reaction Si(SiH3)3⁺(g) → Si(SiH3)2(g) + SiH3⁺(g) / ωB97M-V//ωB97X-D3(BJ) (remark: not checked against measurements) / fragmentation energy at 0 K 3.39 eV
a regular Si-O bond near the interface of amorphous SiO2 on amorphous InGaZnO4, 0.1 Å into the amorphous InGaZnO4 from interface 2, total charge 0, reaction: Si-O + H2O → Si-OH + H-O / HSE06 hybrid DFT (remark: one path at one site in one model; not checked against measurements) / forward activation energy 1.51 eV
amorphous InGaZnO_x (In/Ga/Zn molar ratio 2/3/1), Ga atom (neighbours O at 1.81, 1.86 and 1.88 Å; H at 1.60 Å; nearest metal Zn at 3.06 Å; 1.6 Å from the defect) at an O vacancy holding one H (charge +1; as H on metal; the missing O was bonded to 2 In, 1 Ga and 1 Zn; nearest metals Ga at 1.8 Å, In at 2.1 Å, Zn at 2.5 Å, In at 2.5 Å and In at 3.6 Å) / HSE06 ΔSCF on r2SCAN geometries (remark: not checked against measurements; a learned potential made the glass; without the cell's charged background, about 0.2 eV higher per unit of positive charge) / Ga 2p chemical shift in binding energy, referenced to the average of all Ga sites in the defect-free film 0.09 eV
cubic BAs (F-43m), F on As's site, charge +1, 1 unpaired electron, F relaxed off the site, no free-carrier scattering, 1e20 defects/cm³ / r2SCAN + T-matrix and Boltzmann transport (remark: this method missed its lab check on dopants that give free carriers; leaves out scattering by the defect's spin or reorientation) / ⟨τ_ph-def⁻¹⟩ at 1.5 THz 1.7 ns⁻¹ / ⟨τ_ph-def⁻¹⟩ at 2 THz 6.1 ns⁻¹ / ⟨τ_ph-def⁻¹⟩ at 3 THz 68 ns⁻¹ / ⟨τ_ph-def⁻¹⟩ at 4 THz 130 ns⁻¹ / ⟨τ_ph-def⁻¹⟩ at 6 THz 100 ns⁻¹ / ⟨τ_ph-def⁻¹⟩ at 8 THz 98 ns⁻¹